Calculations on ScAg2Cs3F9 (P-3m1) with r²SCAN yield an Ag magnetic moment of 0.30 μB.
With r²SCAN, we obtain for Fe2Ni5Al (I4/mmm) a Fe magnetic moment of 2.96 μB and an Al magnetic moment of -0.04 μB.
With r2SCAN+U, we obtain for Sn2FeBa3O9 (P-3m1) a Fe magnetic moment of 3.68 μB.
With r²SCAN, we obtain for GaCo10B3 (Fm-3m) a Ga magnetic moment of -0.04 μB and a B magnetic moment of -0.10 μB.
Calculations on IrHg2Li2O6 (C2/m) with r²SCAN yield an Ir magnetic moment of 0.34 μB.
Calculations on PaSc2K3Te6 (C2/m) with r2SCAN+rVV10 yield a Sc magnetic moment of 0.18 μB and a Pa magnetic moment of 1.30 μB.
Calculations on ZnAg3Ba6 (P2_1/m) with r²SCAN yield a Zn magnetic moment of -0.07 μB.
With r2SCAN+U, we obtain for Na2CeCl5 (Cmcm) a Ce magnetic moment of 0.99 μB.